Rb3Ac(AsO4)2 (No. 164) was studied in r²SCAN, where its volume per atom equals 19.0 Å³ per atom.
Within r²SCAN, KPdCmO3 (No. 12) is found to have a volume per atom of 15.4 Å³ per atom.